Relaxed structures from a DFT study of Mo on Si's site at the 90° Shockley partial in Si (Fd-3m)

They can include metastable forms and reference structures, such as a clean host or a free molecule. Learned potentials proposed many of the starting structures, and made any amorphous part.

The defect in the dipole's cell (MoSi575, net moment 2 μB), relaxed in r2SCAN:
576
Lattice="18.8433 -18.9121 -0.0004 21.0148 18.9121 -0.0003 0 0 15.3992" pbc="T T T"
Si 23.082 -12.991 0.045
Si 18.671 -12.2 0.042
Si 25.255 -12.158 0.035
Si 11.932 -9.847 0.035
Si 18.639 -9.84 -0.002
Si 14.171 -9.046 0.002
Si 9.707 -5.785 0.049
Si 30.72 5.798 0.048
Si 28.508 9.86 0.03
Si 15.167 12.17 0.035
Si 21.754 12.215 0.042
Si 17.34 13.004 0.046
Si 21.006 -16.15 0.107
Si 16.554 -15.346 0.097
Si 16.456 -12.987 0.052
Si 7.477 -6.653 0.054
Si 9.696 -3.369 0.07
Si 31.776 -2.886 0.128
Si 5.066 -2.747 0.113
Si 35.357 2.762 0.112
Si 8.646 2.897 0.128
Si 30.729 3.382 0.069
Si 4.339 3.569 0.104
Si 32.95 6.666 0.054
Si 23.969 13 0.051
Si 17.24 15.358 0.103
Si 23.87 15.36 0.098
Si 19.413 16.174 0.101
Si 37.941 -0.383 0.198
Si 2.479 0.404 0.2
Si 4.737 -0.391 0.266
Si 35.684 0.407 0.264
Si 31.334 -0.607 0.534
Si 9.089 0.619 0.534
Si 29.063 -0.618 1.421
Si 11.359 0.628 1.421
Si 15.744 -0.397 1.686
Si 22.416 -0.386 1.747
Si 18.006 0.393 1.747
Si 24.679 0.403 1.685
Si 26.371 -5.924 1.839
Si 26.433 -3.586 1.798
Si 13.149 -3.473 1.823
Si 19.902 -3.54 1.822
Si 28.648 -2.9 1.781
Si 15.45 -2.742 1.815
Si 22.138 -2.735 1.81
Si 18.285 2.741 1.809
Si 24.975 2.748 1.814
Si 11.775 2.91 1.781
Si 20.521 3.546 1.819
Si 27.276 3.483 1.821
Si 13.99 3.595 1.798
Si 14.052 5.934 1.838
Si 22.943 9.029 1.846
Si 15.296 -9.836 1.931
Si 21.947 -9.843 1.916
Si 28.52 -9.798 1.861
Si 17.527 -9.053 1.918
Si 24.143 -9.037 1.904
Si 30.738 -6.787 1.857
Si 17.56 -6.69 1.874
Si 24.165 -6.693 1.862
Si 13.086 -5.853 1.879
Si 19.793 -5.899 1.863
Si 20.629 5.904 1.859
Si 27.34 5.863 1.878
Si 16.258 6.703 1.86
Si 22.87 6.673 1.861
Si 9.686 6.798 1.857
Si 16.269 9.048 1.896
Si 11.903 9.809 1.862
Si 25.154 9.85 1.922
Si 18.463 9.859 1.901
Si 17.694 -16.139 2.03
Si 19.891 -15.347 2.023
Si 13.092 -13.014 1.985
Si 19.786 -12.992 1.973
Si 15.318 -12.207 1.971
Si 21.984 -12.197 1.964
Si 10.817 -9.023 1.961
Si 10.828 -6.619 1.962
Si 32.916 -5.98 1.966
Si 6.319 -5.885 1.985
Si 32.857 -3.649 2.04
Si 6.246 -3.512 2.024
Si 34.986 -2.755 2.039
Si 8.466 -2.647 2.031
Si 31.959 2.66 2.03
Si 5.437 2.77 2.039
Si 34.179 3.526 2.024
Si 7.566 3.661 2.041
Si 7.507 5.993 1.966
Si 29.598 6.63 1.961
Si 29.614 9.035 1.961
Si 18.438 12.213 1.965
Si 25.108 12.22 1.968
Si 20.63 13.023 1.96
Si 20.527 15.377 2.015
Si 22.731 16.154 2.031
Si 1.408 -0.398 2.119
Si 39.014 0.413 2.118
Si 34.619 -0.409 2.214
Si 5.805 0.424 2.213
Si 8.085 -0.31 2.394
Si 32.338 0.323 2.393
Si 12.371 -0.307 3.416
Si 28.049 0.314 3.416
Si 25.755 -0.397 3.586
Si 14.664 0.4 3.586
Si 29.651 -3.747 3.732
Si 16.553 -3.538 3.746
Si 23.204 -3.529 3.739
Si 18.814 -2.75 3.743
Si 25.426 -2.74 3.715
Si 12.024 -2.647 3.74
Si 19.084 -0.399 3.678
Si 21.34 0.409 3.678
Si 14.99 2.741 3.715
Si 28.4 2.656 3.738
Si 21.61 2.761 3.742
Si 17.211 3.524 3.738
Si 23.873 3.547 3.745
Si 10.773 3.758 3.732
Si 18.639 -9.84 3.848
Si 25.225 -9.824 3.834
Si 20.854 -9.047 3.836
Si 27.422 -9.049 3.788
Si 14.199 -6.666 3.809
Si 20.885 -6.689 3.793
Si 27.425 -6.729 3.768
Si 29.644 -6.052 3.77
Si 16.453 -5.901 3.794
Si 23.1 -5.886 3.781
Si 17.309 5.876 3.78
Si 23.975 5.909 3.79
Si 10.78 6.063 3.77
Si 12.999 6.74 3.768
Si 19.523 6.668 3.79
Si 26.228 6.676 3.807
Si 19.49 9.018 3.834
Si 13.003 9.06 3.788
Si 15.2 9.836 3.834
Mo 21.787 9.856 3.846
Si 16.554 -15.346 3.947
Si 16.456 -12.987 3.901
Si 23.083 -12.991 3.895
Si 18.671 -12.2 3.892
Si 25.255 -12.158 3.885
Si 11.932 -9.847 3.885
Si 14.171 -9.046 3.851
Si 7.474 -6.655 3.905
Si 9.705 -5.787 3.899
Si 9.695 -3.371 3.92
Si 30.729 3.382 3.919
Si 30.719 5.798 3.898
Si 32.95 6.667 3.904
Si 26.261 9.056 3.851
Si 28.498 9.858 3.885
Si 15.169 12.17 3.886
Si 21.739 12.307 3.905
Si 17.34 13.006 3.895
Si 23.983 13.007 3.903
Si 23.877 15.369 3.948
Si 21.006 -16.149 3.956
Si 31.777 -2.886 3.978
Si 5.073 -2.74 3.963
Si 37.942 -0.387 4.05
Si 2.48 0.406 4.05
Si 35.358 2.761 3.962
Si 8.647 2.898 3.978
Si 4.339 3.569 3.954
Si 17.241 15.358 3.954
Si 19.416 16.168 3.958
Si 4.739 -0.386 4.116
Si 35.685 0.406 4.115
Si 31.334 -0.607 4.384
Si 9.089 0.62 4.384
Si 29.063 -0.618 5.271
Si 11.36 0.628 5.272
Si 15.744 -0.397 5.536
Si 24.679 0.404 5.535
Si 26.433 -3.586 5.648
Si 28.648 -2.9 5.631
Si 22.416 -0.386 5.596
Si 18.007 0.393 5.597
Si 11.775 2.91 5.632
Si 13.99 3.595 5.648
Si 28.52 -9.798 5.71
Si 30.738 -6.787 5.707
Si 17.56 -6.69 5.723
Si 24.165 -6.693 5.711
Si 13.086 -5.853 5.729
Si 19.793 -5.899 5.713
Si 26.371 -5.924 5.688
Si 13.149 -3.473 5.673
Si 19.902 -3.54 5.672
Si 15.45 -2.742 5.665
Si 22.138 -2.735 5.66
Si 18.285 2.742 5.66
Si 24.975 2.748 5.664
Si 20.521 3.548 5.672
Si 27.276 3.483 5.671
Si 14.053 5.935 5.689
Si 20.628 5.906 5.714
Si 27.34 5.863 5.728
Si 16.259 6.703 5.711
Si 22.865 6.683 5.723
Si 9.686 6.798 5.707
Si 11.903 9.809 5.711
Si 13.092 -13.014 5.835
Si 19.786 -12.992 5.823
Si 15.318 -12.207 5.82
Si 21.984 -12.197 5.813
Si 15.296 -9.836 5.781
Si 21.947 -9.843 5.766
Si 17.527 -9.053 5.767
Si 10.817 -9.023 5.811
Si 24.143 -9.037 5.754
Si 10.828 -6.619 5.812
Si 32.916 -5.98 5.816
Si 6.32 -5.884 5.837
Si 7.507 5.993 5.816
Si 29.598 6.63 5.812
Si 16.271 9.049 5.761
Si 22.946 9.042 5.839
Si 29.614 9.035 5.812
Si 18.466 9.861 5.78
Si 25.159 9.852 5.792
Si 18.438 12.215 5.815
Si 25.109 12.222 5.825
Si 20.626 13.036 5.847
Si 17.693 -16.139 5.88
Si 19.891 -15.347 5.873
Si 32.857 -3.649 5.89
Si 6.246 -3.511 5.875
Si 34.986 -2.755 5.89
Si 8.467 -2.647 5.882
Si 31.959 2.66 5.88
Si 5.437 2.771 5.89
Si 34.179 3.526 5.873
Si 7.567 3.661 5.891
Si 20.525 15.385 5.887
Si 22.731 16.155 5.882
Si 1.409 -0.396 5.968
Si 39.014 0.413 5.969
Si 34.619 -0.409 6.064
Si 5.805 0.424 6.065
Si 8.086 -0.309 6.244
Si 32.338 0.323 6.243
Si 12.374 -0.304 7.267
Si 28.049 0.314 7.266
Si 25.755 -0.397 7.435
Si 14.669 0.406 7.436
Si 19.084 -0.4 7.529
Si 21.34 0.407 7.528
Si 27.422 -9.05 7.638
Si 20.885 -6.689 7.643
Si 27.426 -6.73 7.617
Si 29.644 -6.052 7.62
Si 16.453 -5.901 7.643
Si 23.1 -5.886 7.631
Si 29.651 -3.747 7.582
Si 16.553 -3.538 7.596
Si 23.204 -3.529 7.588
Si 18.814 -2.751 7.593
Si 25.426 -2.74 7.564
Si 12.026 -2.645 7.59
Si 14.998 2.749 7.564
Si 28.4 2.656 7.588
Si 21.61 2.758 7.592
Si 17.22 3.539 7.588
Si 23.874 3.54 7.598
Si 10.772 3.758 7.582
Si 17.324 5.896 7.631
Si 23.974 5.901 7.646
Si 10.779 6.063 7.62
Si 12.998 6.739 7.618
Si 19.538 6.699 7.642
Si 12.995 9.06 7.64
Si 23.082 -12.991 7.745
Si 18.671 -12.2 7.742
Si 25.255 -12.158 7.735
Si 11.932 -9.847 7.735
Si 18.639 -9.84 7.697
Si 25.225 -9.824 7.683
Si 14.171 -9.046 7.701
Si 20.854 -9.047 7.685
Si 14.199 -6.666 7.658
Si 9.708 -5.785 7.75
Si 30.719 5.798 7.748
Si 26.227 6.677 7.657
Si 19.57 9.057 7.688
Si 26.276 9.058 7.711
Si 15.19 9.837 7.69
Si 21.78 9.859 7.717
Si 28.509 9.86 7.741
Si 15.167 12.17 7.737
Si 21.753 12.219 7.746
Si 17.339 13.005 7.746
Si 21.006 -16.15 7.806
Si 16.554 -15.346 7.797
Si 16.456 -12.986 7.751
Si 7.478 -6.653 7.756
Si 9.697 -3.369 7.77
Si 31.776 -2.886 7.827
Si 5.067 -2.746 7.813
Si 35.357 2.763 7.812
Si 8.646 2.898 7.828
Si 30.729 3.382 7.769
Si 4.339 3.569 7.804
Si 32.95 6.666 7.754
Si 23.969 13.002 7.753
Si 17.24 15.358 7.806
Si 23.87 15.362 7.799
Si 19.411 16.178 7.817
Si 37.94 -0.381 7.904
Si 2.48 0.405 7.9
Si 4.737 -0.39 7.965
Si 35.683 0.408 7.966
Si 31.334 -0.607 8.233
Si 9.089 0.62 8.234
Si 29.064 -0.618 9.121
Si 11.36 0.629 9.121
Si 15.745 -0.395 9.386
Si 22.416 -0.387 9.447
Si 18.007 0.395 9.447
Si 24.68 0.402 9.386
Si 26.37 -5.925 9.537
Si 26.433 -3.587 9.497
Si 13.15 -3.472 9.522
Si 19.902 -3.541 9.521
Si 28.647 -2.9 9.48
Si 15.45 -2.74 9.515
Si 22.138 -2.735 9.51
Si 18.286 2.744 9.509
Si 24.977 2.746 9.516
Si 11.776 2.91 9.481
Si 20.523 3.55 9.52
Si 27.276 3.482 9.521
Si 13.991 3.596 9.498
Si 14.053 5.934 9.538
Si 15.297 -9.836 9.63
Si 21.947 -9.843 9.615
Si 28.517 -9.798 9.562
Si 17.528 -9.053 9.617
Si 24.142 -9.037 9.603
Si 30.737 -6.787 9.557
Si 17.561 -6.69 9.573
Si 24.165 -6.693 9.561
Si 13.087 -5.852 9.579
Si 19.793 -5.9 9.563
Si 20.631 5.91 9.562
Si 27.34 5.863 9.578
Si 16.258 6.704 9.561
Si 22.864 6.702 9.57
Si 9.685 6.798 9.557
Si 16.279 9.048 9.605
Si 22.899 9.066 9.627
Si 11.9 9.809 9.563
Si 25.132 9.85 9.631
Si 18.476 9.855 9.616
Si 17.694 -16.137 9.731
Si 19.892 -15.346 9.723
Si 13.092 -13.014 9.685
Si 19.786 -12.991 9.673
Si 15.319 -12.207 9.67
Si 21.984 -12.197 9.663
Si 10.821 -9.023 9.663
Si 10.829 -6.618 9.663
Si 32.915 -5.98 9.667
Si 6.319 -5.884 9.686
Si 32.856 -3.649 9.741
Si 6.245 -3.512 9.725
Si 34.984 -2.756 9.74
Si 8.466 -2.647 9.731
Si 31.959 2.66 9.73
Si 5.437 2.769 9.739
Si 34.18 3.526 9.724
Si 7.566 3.661 9.741
Si 7.507 5.992 9.666
Si 29.598 6.63 9.661
Si 29.619 9.035 9.665
Si 18.441 12.21 9.663
Si 25.107 12.221 9.672
Si 20.638 13.008 9.676
Si 20.531 15.364 9.726
Si 22.729 16.155 9.731
Si 1.408 -0.397 9.818
Si 39.015 0.416 9.82
Si 34.618 -0.409 9.914
Si 5.804 0.423 9.914
Si 8.085 -0.31 10.093
Si 32.338 0.323 10.093
Si 12.374 -0.304 11.116
Si 28.05 0.313 11.115
Si 25.757 -0.4 11.284
Si 14.669 0.406 11.286
Si 29.649 -3.747 11.432
Si 16.553 -3.538 11.446
Si 23.204 -3.53 11.438
Si 18.815 -2.75 11.442
Si 25.427 -2.742 11.414
Si 12.025 -2.645 11.439
Si 19.084 -0.399 11.378
Si 21.34 0.408 11.377
Si 14.998 2.749 11.414
Si 28.401 2.655 11.438
Si 21.61 2.76 11.441
Si 17.22 3.539 11.438
Si 23.872 3.547 11.444
Si 10.773 3.758 11.432
Si 18.639 -9.84 11.547
Si 25.223 -9.824 11.533
Si 20.854 -9.048 11.536
Si 27.419 -9.049 11.488
Si 14.2 -6.665 11.508
Si 20.885 -6.689 11.493
Si 27.424 -6.729 11.468
Si 29.643 -6.052 11.469
Si 16.454 -5.9 11.493
Si 23.1 -5.886 11.481
Si 17.324 5.896 11.48
Si 23.972 5.911 11.49
Si 10.779 6.063 11.47
Si 12.998 6.74 11.468
Si 19.539 6.7 11.491
Si 26.226 6.677 11.507
Si 13 9.06 11.488
Si 19.57 9.059 11.535
Si 15.196 9.836 11.534
Si 21.784 9.855 11.547
Si 16.554 -15.344 11.647
Si 16.456 -12.986 11.601
Si 23.082 -12.991 11.595
Si 18.671 -12.2 11.592
Si 25.254 -12.158 11.585
Si 11.937 -9.847 11.585
Si 14.174 -9.046 11.551
Si 7.476 -6.654 11.605
Si 9.707 -5.786 11.599
Si 9.696 -3.37 11.619
Si 30.73 3.381 11.618
Si 30.72 5.797 11.598
Si 32.951 6.667 11.604
Si 26.257 9.058 11.551
Si 28.497 9.859 11.585
Si 15.169 12.17 11.585
Si 21.753 12.215 11.594
Si 17.342 13.003 11.595
Si 23.969 13 11.602
Si 23.869 15.36 11.648
Si 21.006 -16.15 11.656
Si 31.775 -2.885 11.677
Si 5.066 -2.747 11.663
Si 37.943 -0.389 11.75
Si 2.479 0.405 11.75
Si 35.358 2.761 11.661
Si 8.646 2.897 11.678
Si 4.339 3.569 11.654
Si 17.241 15.356 11.654
Si 19.416 16.166 11.658
Si 4.737 -0.391 11.815
Si 35.685 0.406 11.815
Si 31.333 -0.607 12.084
Si 9.089 0.619 12.084
Si 29.063 -0.618 12.971
Si 11.36 0.628 12.971
Si 15.745 -0.395 13.235
Si 24.68 0.4 13.232
Si 26.433 -3.587 13.348
Si 28.647 -2.9 13.331
Si 22.417 -0.387 13.295
Si 18.007 0.395 13.296
Si 11.775 2.91 13.331
Si 13.99 3.596 13.347
Si 28.517 -9.798 13.41
Si 30.737 -6.787 13.406
Si 17.561 -6.69 13.423
Si 24.165 -6.693 13.411
Si 13.087 -5.852 13.429
Si 19.794 -5.9 13.413
Si 26.37 -5.925 13.388
Si 13.15 -3.472 13.372
Si 19.902 -3.541 13.371
Si 15.45 -2.741 13.365
Si 22.138 -2.736 13.359
Si 18.286 2.744 13.359
Si 24.978 2.744 13.359
Si 20.523 3.549 13.37
Si 27.276 3.482 13.37
Si 14.053 5.934 13.388
Si 20.631 5.909 13.411
Si 27.34 5.863 13.426
Si 16.258 6.704 13.41
Si 22.864 6.7 13.421
Si 9.685 6.798 13.406
Si 11.899 9.809 13.409
Si 13.092 -13.014 13.534
Si 19.786 -12.991 13.523
Si 15.319 -12.207 13.52
Si 21.984 -12.197 13.513
Si 15.297 -9.836 13.481
Si 21.947 -9.843 13.466
Si 17.528 -9.053 13.467
Si 10.82 -9.023 13.509
Si 24.142 -9.037 13.454
Si 10.829 -6.618 13.511
Si 32.915 -5.98 13.515
Si 6.319 -5.885 13.535
Si 7.506 5.992 13.516
Si 29.599 6.63 13.51
Si 16.279 9.048 13.453
Si 29.618 9.035 13.507
Si 22.899 9.065 13.457
Si 25.132 9.849 13.48
Si 18.476 9.854 13.465
Si 18.441 12.209 13.515
Si 25.107 12.22 13.52
Si 20.638 13.006 13.525
Si 17.694 -16.138 13.579
Si 19.891 -15.347 13.573
Si 32.856 -3.649 13.589
Si 6.245 -3.513 13.574
Si 34.984 -2.756 13.588
Si 8.466 -2.648 13.581
Si 31.959 2.66 13.58
Si 5.437 2.769 13.589
Si 34.18 3.526 13.573
Si 7.566 3.661 13.59
Si 20.531 15.363 13.573
Si 22.729 16.154 13.58
Si 1.408 -0.398 13.668
Si 39.015 0.415 13.666
Si 34.618 -0.409 13.763
Si 5.804 0.422 13.763
Si 8.084 -0.31 13.943
Si 32.338 0.323 13.943
Si 12.374 -0.304 14.966
Si 28.049 0.314 14.966
Si 25.755 -0.397 15.135
Si 14.668 0.405 15.136
Si 19.084 -0.401 15.227
Si 21.34 0.406 15.227
Si 27.422 -9.049 15.338
Si 20.885 -6.689 15.343
Si 27.425 -6.729 15.318
Si 29.644 -6.052 15.319
Si 16.453 -5.901 15.343
Si 23.1 -5.886 15.331
Si 29.651 -3.747 15.282
Si 16.553 -3.539 15.296
Si 23.204 -3.529 15.288
Si 18.814 -2.751 15.292
Si 25.426 -2.74 15.264
Si 12.026 -2.645 15.289
Si 14.997 2.749 15.264
Si 28.4 2.656 15.288
Si 21.61 2.756 15.29
Si 17.22 3.538 15.288
Si 23.875 3.535 15.289
Si 10.772 3.757 15.281
Si 17.323 5.895 15.33
Si 23.977 5.893 15.33
Si 10.778 6.062 15.319
Si 12.997 6.739 15.317
Si 19.538 6.698 15.34
Si 12.995 9.059 15.335
Si 25.225 -9.824 15.384
Si 20.854 -9.047 15.386
Si 14.199 -6.666 15.358
Si 26.228 6.675 15.356
Si 19.57 9.056 15.383
Si 26.274 9.057 15.391
Si 15.189 9.836 15.377
Si 21.782 9.855 15.379
